hexafluorobutadiene adsorbed on bare Ir(111), associative (non-dissociative) adsorption at 0.98 nm⁻² by vdW-DF2 => shortest C-Ir bond length between adsorbate and surface 2.12 angstrom